Calculated properties

| crystal | case | functional | remark | result |
|---|---|---|---|---|
| O + Ga system (two neutral atoms in free space) | head-on approach along the lowest potential curve found, at the stated c.m. energy | scalar-relativistic MP2 | not checked against measurements | apsis of the collision at 1000 eV 0.3938 Å |
| an isolated pair of neutral Tc and In atoms | lowest electronic state found, head-on collision, by centre-of-mass energy | scalar-relativistic LDA | not checked against measurements | apsis of the collision at 1 eV 1.955 Å; apsis of the collision at 3 eV 1.873 Å; apsis of the collision at 10 eV 1.700 Å; apsis of the collision at 30 eV 1.473 Å; apsis of the collision at 100 eV 1.190 Å; apsis of the collision at 300 eV 0.936 Å |
| an isolated pair of neutral N and Mo atoms | lowest electronic state found, head-on collision, by centre-of-mass energy | scalar-relativistic Hartree-Fock | not checked against measurements | apsis of the collision at 1000 eV 0.4203 Å; apsis of the collision at 3000 eV 0.2724 Å |
| an isolated pair of neutral Co and Ba atoms | lowest electronic state found, head-on collision, by centre-of-mass energy | scalar-relativistic MP2 | not checked against measurements; less sure, as one determinant describes the pair poorly | apsis of the collision at 1 eV 2.144 Å |
| Al + Ca system (two neutral atoms in free space) | head-on approach along the lowest potential curve found, at the stated c.m. energy | scalar-relativistic PBE0 | not checked against measurements | apsis of the collision at 1 eV 2.186 Å; apsis of the collision at 3 eV 1.944 Å; apsis of the collision at 10 eV 1.566 Å; apsis of the collision at 30 eV 1.248 Å; apsis of the collision at 100 eV 0.939 Å; apsis of the collision at 300 eV 0.646 Å |
| Cl + Ga system (two neutral atoms in free space) | head-on approach along the lowest potential curve found, at the stated c.m. energy | scalar-relativistic PBE0 | not checked against measurements | apsis of the collision at 1 eV 1.599 Å; apsis of the collision at 3 eV 1.541 Å; apsis of the collision at 10 eV 1.407 Å; apsis of the collision at 30 eV 1.212 Å; apsis of the collision at 100 eV 0.942 Å; apsis of the collision at 300 eV 0.710 Å |
| Cl + Bi system (two neutral atoms in free space) | head-on approach along the lowest potential curve found, at the stated c.m. energy | scalar-relativistic Hartree-Fock | not checked against measurements | apsis of the collision at 300 eV 0.879 Å; apsis of the collision at 1000 eV 0.630 Å; apsis of the collision at 3000 eV 0.4382 Å |
| H + Ru system (two neutral atoms in free space) | head-on approach along the lowest potential curve found, at the stated c.m. energy | scalar-relativistic Hartree-Fock | not checked against measurements | apsis of the collision at 1 eV 1.216 Å; apsis of the collision at 3 eV 1.109 Å; apsis of the collision at 10 eV 0.923 Å; apsis of the collision at 30 eV 0.724 Å; apsis of the collision at 100 eV 0.515 Å; apsis of the collision at 300 eV 0.3435 Å |
| an isolated pair of neutral K and Sc atoms | lowest electronic state found, head-on collision, by centre-of-mass energy | scalar-relativistic LDA | not checked against measurements | apsis of the collision at 1 eV 2.108 Å; apsis of the collision at 3 eV 1.865 Å; apsis of the collision at 10 eV 1.570 Å; apsis of the collision at 30 eV 1.282 Å; apsis of the collision at 100 eV 0.955 Å; apsis of the collision at 300 eV 0.718 Å |
| an isolated pair of neutral B and Kr atoms | lowest electronic state found, head-on collision, by centre-of-mass energy | scalar-relativistic Hartree-Fock | not checked against measurements | apsis of the collision at 1000 eV 0.3653 Å; apsis of the collision at 3000 eV 0.2178 Å |
| Kr + Au system (two neutral atoms in free space) | head-on approach along the lowest potential curve found, at the stated c.m. energy | scalar-relativistic MP2 | not checked against measurements | apsis of the collision at 1000 eV 0.707 Å; apsis of the collision at 3000 eV 0.517 Å |
| B + Hf system (two neutral atoms in free space) | head-on approach along the lowest potential curve found, at the stated c.m. energy | scalar-relativistic Hartree-Fock | not checked against measurements | apsis of the collision at 1000 eV 0.4121 Å; apsis of the collision at 3000 eV 0.2684 Å |
| Al + Kr system (two neutral atoms in free space) | head-on approach along the lowest potential curve found, at the stated c.m. energy | scalar-relativistic PBE0 | not checked against measurements | apsis of the collision at 1000 eV 0.4961 Å; apsis of the collision at 3000 eV 0.3237 Å |
| P + Hf system (two neutral atoms in free space) | head-on approach along the lowest potential curve found, at the stated c.m. energy | scalar-relativistic MP2 | not checked against measurements; lacks spin-orbit coupling, which matters here | apsis of the collision at 1 eV 1.725 Å; apsis of the collision at 3 eV 1.666 Å; apsis of the collision at 10 eV 1.517 Å; apsis of the collision at 100 eV 1.038 Å; apsis of the collision at 300 eV 0.801 Å |
| Ti + Rb system (two neutral atoms in free space) | head-on approach along the lowest potential curve found, at the stated c.m. energy | scalar-relativistic r²SCAN | not checked against measurements; r2SCAN's free Ti atom has a configuration that isn't the lowest in CCSD(T) | apsis of the collision at 1 eV 2.244 Å; apsis of the collision at 3 eV 1.972 Å; apsis of the collision at 10 eV 1.664 Å; apsis of the collision at 30 eV 1.379 Å; apsis of the collision at 100 eV 1.067 Å |
| He + S system (two neutral atoms in free space) | head-on approach along the lowest potential curve found, at the stated c.m. energy | scalar-relativistic CCSD(T) | not checked against measurements | apsis of the collision at 1 eV 1.847 Å; apsis of the collision at 3 eV 1.215 Å; apsis of the collision at 10 eV 0.930 Å; apsis of the collision at 30 eV 0.730 Å; apsis of the collision at 100 eV 0.523 Å; apsis of the collision at 300 eV 0.3395 Å |
| P + Kr system (two neutral atoms in free space) | head-on approach along the lowest potential curve found, at the stated c.m. energy | scalar-relativistic r²SCAN | not checked against measurements | apsis of the collision at 1000 eV 0.517 Å; apsis of the collision at 3000 eV 0.3394 Å |
| Ni + Re system (two neutral atoms in free space) | head-on approach along the lowest potential curve found, at the stated c.m. energy | scalar-relativistic ωB97M-V | not checked against measurements; lacks spin-orbit coupling, which matters here | apsis of the collision at 1 eV 1.826 Å; apsis of the collision at 3 eV 1.708 Å; apsis of the collision at 10 eV 1.517 Å; apsis of the collision at 30 eV 1.304 Å; apsis of the collision at 100 eV 1.065 Å |
| O + S system (two neutral atoms in free space) | head-on approach along the lowest potential curve found, at the stated c.m. energy | scalar-relativistic CCSD(T) | not checked against measurements | apsis of the collision at 1 eV 1.148 Å; apsis of the collision at 3 eV 1.116 Å; apsis of the collision at 10 eV 1.035 Å; apsis of the collision at 30 eV 0.913 Å; apsis of the collision at 100 eV 0.736 Å; apsis of the collision at 300 eV 0.529 Å |
| an isolated pair of neutral B and Zn atoms | lowest electronic state found, head-on collision, by centre-of-mass energy | scalar-relativistic r²SCAN | not checked against measurements | apsis of the collision at 1 eV 1.607 Å; apsis of the collision at 3 eV 1.440 Å; apsis of the collision at 10 eV 1.206 Å; apsis of the collision at 30 eV 0.958 Å; apsis of the collision at 100 eV 0.704 Å; apsis of the collision at 300 eV 0.516 Å |
| Cs + Re system (two neutral atoms in free space) | head-on approach along the lowest potential curve found, at the stated c.m. energy | scalar-relativistic CCSD(T) | not checked against measurements | apsis of the collision at 300 eV 1.023 Å; apsis of the collision at 1000 eV 0.763 Å; apsis of the collision at 3000 eV 0.562 Å |
| an isolated pair of neutral Ne and Ag atoms | lowest electronic state found, head-on collision, by centre-of-mass energy | scalar-relativistic LDA | not checked against measurements | apsis of the collision at 1 eV 1.945 Å; apsis of the collision at 3 eV 1.703 Å; apsis of the collision at 10 eV 1.441 Å; apsis of the collision at 30 eV 1.206 Å; apsis of the collision at 100 eV 0.939 Å; apsis of the collision at 300 eV 0.703 Å |
| Mo + Lu system (two neutral atoms in free space) | head-on approach along the lowest potential curve found, at the stated c.m. energy | scalar-relativistic r²SCAN | not checked against measurements | apsis of the collision at 1000 eV 0.699 Å; apsis of the collision at 3000 eV 0.518 Å |
| an isolated pair of neutral Ga and Ru atoms | lowest electronic state found, head-on collision, by centre-of-mass energy | scalar-relativistic r²SCAN | not checked against measurements | apsis of the collision at 1 eV 1.784 Å; apsis of the collision at 3 eV 1.701 Å; apsis of the collision at 10 eV 1.542 Å; apsis of the collision at 30 eV 1.337 Å; apsis of the collision at 100 eV 1.077 Å; apsis of the collision at 300 eV 0.840 Å |